Calculated properties

Ni2PtMn (C2/m, no. 12) by optB86b-vdW → total magnetic moment per atom 1.27 Bohr magnetons per atom
Fe2Ag2Si2O7 (Ama2, no. 40) by r2SCAN → total magnetic moment per atom 0.00 Bohr magnetons per atom
PtCo2Fe3 (P4/mmm, no. 123) by optB88-vdW → total magnetic moment per atom 1.95 Bohr magnetons per atom
NbV3Li2O8 (R-3m, no. 166) by revPBE → total magnetic moment per atom 0.41 Bohr magnetons per atom
Ni2PtFe3 (C2/m, no. 12), under biaxial strain of +1% in the (001) plane by PBE → total magnetic moment per atom 1.63 Bohr magnetons per atom
CoNiSi2 (Pmm2), +3% shear strain between [001] and [010] by PBEsol → total magnetic moment per atom 0.06 Bohr magnetons per atom
Al2AgCo (P4mm, no. 99) by PBEsol → total magnetic moment per atom 0.17 Bohr magnetons per atom
CoVTe4 (P-6m2) by rev-vdW-DF2 → total magnetic moment per atom 0.12 Bohr magnetons per atom